Simulation summary

formula	symmetry	case	method	remark	result
MgZnS2	Pmc21	Ga substituting for Zn, 1 in 8	Hartree-Fock	-	total spin magnetic moment of the cell 1 μB; largest on-site spin moment 0.383 μB
Ba2GaAl4Si3	P-4m2	-	r²SCAN+SOC	-	D(E) averaged from about 0.4 eV below to about 0.4 eV above EF 0.333 states/eV per atom
K2NiF4-type Ca2SiO4	-	W_Ca, sublattice concentration 1/10	vdW-DF2	doubtful: it includes the strain energy of another functional's geometry	substitution energy E_sub 9.47 eV
ScAl2N3	P3m1	V_Sc^0 (site 2 of 2), calculated in a cell of 48 atoms	DFT (PBEsol)	-	computed largest spacing between adjacent energy levels near the Fermi level 1.627 eV; computed electronic gap between occupied and empty levels 0.253 eV
Ru7B3	P6_3mc	O_B, sublattice concentration 1/12	DFT (PBEsol)	-	substitution energy E_sub 1.41 eV
Ta2W2S7Te	P3m1	Te_S^0 (site 3 of 7), calculated in a cell of 36 atoms	r²SCAN+D3(BJ)	-	D(E) averaged from about 0.4 eV below to about 0.4 eV above EF 0.427 states/eV per atom
HfNi2Ru4Zn	Amm2	-	r2SCAN meta-GGA	-	speed of sound (shear waves, polycrystal) 2.554 km s⁻¹; Debye temperature (elastic) 357.4 K
TaNb2O6	P4_2/mnm	(0 0 1) facet, film thickness 8.7 Å	HSE06 hybrid DFT	-	computed band gap 0.00 eV
Sc5Si3	P6_3/mcm	Cu_Si, sublattice concentration 1/12	r2SCAN meta-GGA	-	substitution energy E_sub 2.07 eV
ScTiGe	P4/nmm	-	PET-OMAD-S (machine-learned potential)	-	cell volume per atom 18.0 Å³/atom
Rb2MnI6	Fm-3m	neutral Rb interstitial, 36-atom cell	PBEsol+DMFT	-	largest lasting magnetic moment of any d shell in the paramagnetic regime 3.952 μB; largest instantaneous d-shell magnetic moment 4.094 μB
Sc4Ag2InAl	R-3m	-	PET-OMat-S (machine-learned potential)	-	formation energy per atom -0.37 eV/atom
Ba3SnCl2	Immm	-	r2SCAN meta-GGA	-	cell volume per atom 38.6 Å³/atom
SrZnBiF	P4/nmm	Sn_Bi, sublattice concentration 1/8	DFT (PBEsol)	-	substitution energy E_sub -0.04 eV
Tl2ZnSiTe4	I-42m	(1 0 0) facet, film thickness 4.2 Å	vdW-DF2	-	E_vac − E_VBM 5.46 eV
CaBiO3	P21/c	(010) surface, 9.0 Å film	DFT (PBEsol)	-	surface energy σ 0.73 J/m^2
MgZn3S4	Pmm2	Se_S (next to 2 Mg and 2 Zn), sublattice concentration 1/16	DFT-LDA	doubtful: it includes the strain energy of another functional's geometry	substitution energy E_sub 0.60 eV
Nb3Mo4	R3m	V_Mo^0 (next to 7 Mo and 7 Nb), calculated in a cell of 28 atoms	AM05	-	D(E) averaged from about 0.4 eV below to about 0.4 eV above EF 0.799 states/eV per atom
NbPd5Al	P4/mmm	Pd_Al^0, 28-site supercell, all Δμ = 0 relative to the elemental phases	r2SCAN meta-GGA	-	formation enthalpy 2.34 eV
YSc2N	R-3m	-	DFT (PBEsol)	-	bulk modulus 75 GPa
Hf2TiNi4Ge4	Immm	V_Ge^0 (9-fold site), 33-site supercell, all Δμ = 0 relative to the elemental phases	optB88-vdW	doubtful: it includes the strain energy of another functional's geometry	formation enthalpy 1.80 eV
CsSrSbBr6	P312	(11-20) facet, film thickness 3.8 Å	vdW-DF2	doubtful: the cells may differ in a second way, such as a distortion that only some of them made, so their differences needn't come from the stated change	E_vac − E_VBM 6.55 eV
FeTa2O6	C2/m	(0 1 0) facet, film thickness 3.8 Å	r²SCAN+rVV10	-	conduction band minimum below the vacuum level 3.61 eV
BaCuBiSe3	P21/m	(010) surface, 8.3 Å film	HSEsol	doubtful: it includes the strain energy of another functional's geometry	surface energy σ 0.46 J/m^2